Calculated properties

* fivefold site on the (100) surface of ScF3, reaction Sc* + 3 F* + 3 NH3(g) → Sc vacancy + Sc(NH2)3(g) + 3 HF(g) at a top Sc atom (originally bonded to 5 F), cell area 1.62 nm²: HSE06-D3(BJ)//r2SCAN+rVV10 (remark: r2SCAN+rVV10 missed its lab check on which materials etch; includes a rearrangement of the surface; the vacancy's form may be peculiar to r2SCAN+rVV10) ΔE_overall per atom removed 9.80 eV
* fluorinated monoclinic HfO2(-111), with 18.3 F per nm², reaction Hf* + 4 F* + 4 CH3SH(g) → Hf vacancy + Hf(SCH3)4(g) + 4 HF(g) at a top Hf atom (originally bonded to 6 F; already out on the surface, 6.3 Å from its lattice site), in a rebuilt form of the surface, 1.31 nm² cell: rev-vdW-DF2//r2SCAN+rVV10 (remark: r2SCAN+rVV10 missed its lab check on which materials etch; the surface has many rebuilt forms, and lower ones may exist; the surface is metastable, as it has a lower form) ΔE_overall per atom removed 5.60 eV
* 6-fold site of α-AlF3(01-12), reaction Al* + 3 F* + 2 Sn(acac)2(g) → Al vacancy + AlF(acac)2(g) + 2 SnF(acac)(g) at a top Al atom (originally bonded to 6 F), cell area 1.92 nm²: rev-vdW-DF2//r2SCAN+rVV10 (remark: r2SCAN+rVV10 missed its lab check on which materials etch) ΔE_overall per atom removed 3.42 eV
* SnF4(001) surface, reaction Sn* + 4 F* + 3 H(Me2amd)(g) → Sn vacancy + SnF(Me2amd)3(g) + 3 HF(g) (Me2amd = N,N'-dimethylacetamidinate) at a top Sn atom (originally bonded to 6 F), cell area 1.65 nm²: ωB97M-V//r2SCAN+rVV10 (remark: r2SCAN+rVV10 missed its lab check on which materials etch) ΔE_overall per atom removed 4.22 eV
* amorphous ZrF4, reaction Zr* + 4 F* + 3 HNMe2(g) → Zr vacancy + ZrF(NMe2)3(g) + 3 HF(g) at a top Zr atom (originally bonded to 6 F), 1.39 nm² cell: ωB97M-V//r2SCAN+rVV10 (remark: r2SCAN+rVV10 missed its lab check on which materials etch; one site of one small amorphous model) ΔE_overall per atom removed 6.55 eV
* GaF3(01-12) surface with one added formula unit of GaF3, reaction Ga* + 3 F* + HCOOH(g) → GaF2(HCOO)(g) + HF(g) at the added Ga atom (originally bonded to 6 F), cell area 2.01 nm²: rev-vdW-DF2//r2SCAN+rVV10 (remark: r2SCAN+rVV10 missed its lab check on which materials etch) ΔE_overall per atom removed 1.77 eV
* MgF2 bulk in P42/mnm, etch reaction MgF2(s) + 2 CH3CN(g) → MgF2(CH3CN)2(g): rev-vdW-DF2//r2SCAN+rVV10 (remark: only r2SCAN+rVV10 has a lab check's verdict) ΔE_overall per atom removed 2.16 eV
* adsorbate-free CoO(100), reaction Co* + 2 HCl(g) + 2 PMe3(g) → Co vacancy holding 2 H + CoCl2(PMe3)2(g) at a top Co atom (originally bonded to 5 O), cell area 1.42 nm²: rev-vdW-DF2//r2SCAN+rVV10 (remark: not checked against measurements; a structure isn't fully relaxed; another spin state is close in energy; its electronic state is in doubt) ΔE_overall per atom removed -3.40 eV